Computed values

* In4S2SeTe3 in Imm2: MACE-MPA-0 (machine-learned potential) lowest zone-centre optic mode frequency (negative when imaginary) -72.19 cm⁻¹
* Fe2Y4In3 in P2/m: HSE06 magnetic moment per atom 0.43 μB/atom
* Ag2TaHf5 in P-4m2, +2.4% uniaxial strain parallel to [001]: PBEsol computed bandgap 0.00 eV
* Hf3VS4Se4 in P-3m1: r²SCAN mean density of states in a window of roughly ±0.4 eV centred on E_F 0.200 states/eV per atom, spin polarisation in the vicinity of the Fermi level 71.23 %, largest local spin magnetic moment μ_spin 1.406 μ_B
* TlNiAlF6 in P312, +1.2% biaxial strain in the (0001) plane: mBJ largest local spin magnetic moment μ_spin 1.873 μ_B
* TaCu2ScO6 in R3: AM05 (remark: doubtful) magnetic moment per atom 0.19 μB/atom
* ZrMo2O8 in P-3m1, at 1.5 GPa: LDA m_e* 0.84 m₀
* C3NH5Br, 2D form: SCAN (remark: doubtful) m_e* 8.27 m₀
* Zr3TiC2Sn2 in P3m1: SOGGA11 mean density of states in a window of roughly ±0.2 eV centred on E_F 0.452 states/eV per atom
* Al3BN4 in R3m: revTPSS hole effective mass (harmonic mean over directions) 0.683 m₀
* FeAu2Ag6 in C2/m: r²SCAN mean density of states in a window of roughly ±0.2 eV centred on E_F 0.372 states/eV per atom, spin polarisation in the vicinity of the Fermi level -28.80 %, largest local spin magnetic moment μ_spin 3.236 μ_B
* CoPd7 in Fm-3m: TM computed bandgap 0.00 eV